Simulation summary

PBEsol ΔSCF on r2SCAN+rVV10 geometries run on O-precovered Ru(0001) (0.25 ML, hcp sites, 2×2), surface Ru atom (bonded to O and 9 Ru, and to C and S of the adsorbate; 1.1 Å below the adsorbate-free surface's top heavy atom) beside intact adsorbed COS, adsorbed at a surface density of 0.99 × 10¹⁴ per cm² (remark: its lab check passed, but had no case like this; partly dissociated, with a bond stretched by over 18%; at best metastable, as a reacted form is lower) finished: Ru 3d5/2 core-electron binding energy (CEBE) from EF on a scale anchored to one measured line = 280.19 eV, Ru 3d5/2 chemical shift referenced to the substrate's own Ru 3d5/2 line = 0.20 eV
RPBE ΔSCF on r2SCAN+rVV10 geometries run on clean RuAl(110), surface Ru atom (bonded to 6 Al and 4 Ru, and to 2 C of the adsorbate; 0.2 Å above the adsorbate-free surface's top heavy atom; one of 2 alike) beside reacted Cr(CO)6 (split into C5CrO5 (on Al and Ru) and CO (on Al and Ru)), adsorbed at a surface density of 1.00 × 10¹⁴ per cm² (remark: its lab check passed, but had no case like this; its calibration, in a metal, may not carry over; other products may be lower) finished: Ru 3d5/2 core-electron binding energy (CEBE) from EF on a scale anchored to one measured line = 279.19 eV